hexagonal Co₃Mo₃Ge₂Si in P6̄, no. 174 by MACE-MPA-0 (machine-learned potential) (remark: without LO-TO splitting) => highest Γ-point phonon frequency 369 cm-1
rhombohedral Sn₂GeSi in R3m, no. 160 by DFT (r2SCAN) => formation energy 0.20 eV per atom
tetragonal ZrCo₂Si₂ in I4/mmm, no. 139, biaxially strained by -1% in the (001) plane by DFT (PBE) => average volume per atom 13.4 Å^3/atom
trigonal Zn₅CdTe₆ in P3m1, no. 156 by PET-OMAD-S (machine-learned potential) => modulus of rigidity (Hill average) 21.16 GPa, VRH Young's modulus 54.96 GPa, elastic stiffness constant C11 73.37 GPa, elastic stiffness constant C12 33.70 GPa, elastic stiffness constant C13 25.99 GPa, elastic stiffness constant C33 92.27 GPa
Co in Im-3m by DFT (PBEsol) => ρ 9.275 g cm⁻³, average distance from each atom to its closest neighbor 2.393 Å, lattice parameter along the a axis 2.763 Å, mean bond length between the Co site and its 8 nearest neighbours 2.393 Å; vs observed: a = 2.82 Å (bcc); Co (hexagonal, P63/mmc): density 8.9 g/cm³ (298 K)
tetragonal MgGeO₂ in P4mm, no. 99 by PBE0@PBE => calculated E_gap 2.94 eV
orthorhombic SiGe in Iba2, no. 45, biaxially strained by +2.4% in the (001) plane by DFT (PBEsol) => average volume per atom 20.1 Å^3/atom
hexagonal FeMnY₂O₆ in P6̄m2, no. 187 by PET-OMat-S (machine-learned potential) (remark: not the ground state) => average volume per atom 12.9 Å^3/atom